Simulation summary

Formula & Symmetry & System & observed & Method & Remark & Result \\
\hline
Sc2SeS & #194 & - & - & GGA-PBEsol & - & wavenumber of the lowest-lying optical phonon at the Brillouin zone centre (negative if imaginary) 106.1 cm⁻¹; phonon-limited in-plane resistivity ρ_ab at 300 K 27.50 μΩ·cm; phonon-induced electrical resistivity in the c direction at 300 K 65.91 μΩ·cm; total EPC strength λ 0.229; electronic mean free path at T = 300 K 10.03 nm \\
CdHgC4N4Se3S & #1 & - & - & GGA-PBEsol & - & average electron effective mass 1.30 m_e \\
GaAl3N4 & #115 & (001) plane strained biaxially by -3.6% & - & rSCAN & - & average volume per atom 10.2 Å^3/atom \\
Be5S4Te & I-4m2 & - & - & DFT-LDA & without LO-TO splitting & ω_max(Γ) 639 cm⁻¹ \\
RbZnSb & #194 & - & - & r²SCAN & - & hole effective mass (harmonic mean over directions) 0.118 m_e \\
GaN & #136 & - & GaN (wurtzite, P63mc): bulk modulus 187 GPa (high-pressure X-ray diffraction) & GGA-PBEsol & - & B_0 176 GPa \\
TiZn2Si & #123 & (001) plane strained biaxially by +2% & - & HSE & - & wavenumber of the lowest-lying optical phonon at the Brillouin zone centre (negative if imaginary) 151.9 cm⁻¹ \\
NiCuGaAl & F-43m & - & - & HSE & doubtful: it includes the strain energy of another functional's geometry & ΔE_f -0.37 eV/atom \\